Computed values

Task: estimate the transition-state theory on rev-vdW-DF2//r2SCAN+rVV10 (no better than guessing on published processes) result for the initial uptake of MoF6 with no inhibitor on pristine Mo(110) compared to a-InGaZnO₄ with a surface OH density of 6.9 per nm² (precursor at 10 Pa) (remark: this method missed its lab check on sticking probabilities; first steps on ideal surfaces, not a film's selectivity; one patch of a glass that a learned potential made; the slab has a lower form; this approach missed its lab check on selectivity; uptake on Mo(110) may be too high).
Answer: log10 of the uptake rate on Mo(110) over that on InGaZnO4 (250 °C) 0.0, log10 of the uptake rate on Mo(110) over that on InGaZnO4 (400 °C) 0.0 and log10 of the uptake rate on Mo(110) over that on InGaZnO4 (550 °C) 0.2